Calculated properties

## CdPbSnS3 [Pm]
r2SCAN0 results
remark: doubtful: it includes the strain energy of another functional's geometry
E_mix (ref. Pb2SnS3 and Cd2SnS3, both P21/m): 26.84 meV/atom